Formula  Symmetry  System  Theory  Computed electronic band gap [eV]
MgCdSn2O4 (magnesium cadmium tin oxide)  Pm, #6  -  r2SCAN+rVV10  0.81
AlBN2  P3m1  -3% uniaxial strain along [11-20], other dimensions held  DFT-r2SCAN  4.51